* hcp Ag [P63/mmc]: DFT-PBEsol N(E) within ~0.4 eV of E$_{F}$ 0.277 states/eV per atom
* GaCo$_{2}$Fe [Fm$\bar{3}$m, No. 225], Co-site Zn (ZnCo), 25% Zn: MS-PBEl N(E) within ~0.4 eV of E$_{F}$ 0.451 states/eV per atom, near-E$_{F}$ spin polarization -25.10 %, net μ$_{spin}$ per cell 9.789 μ_B, maximum spin magnetic moment on a single atom 2.846 μ_B
* Ca2Cu3AlGe4 [P-4m2], neutral N interstitial, 30-atom cell: HSEsol N(E) within ~0.4 eV of E$_{F}$ 0.217 states/eV per atom
* Ru5NiAl6 [P4/mmm], Au substituting for Ru (site 2 of 3), 1 in 20: rVV10 N(E) within ~0.4 eV of E$_{F}$ 0.596 states/eV per atom